Calculated properties

## FeMnPd₆ in No. 123
SevenNet-l3i5 (machine-learned potential) results
E_f: -0.14 eV per atom